First-principles data

DFT (PBE) gives MnFePtCo (P4mm) a volume of 13.3 Å³ per atom.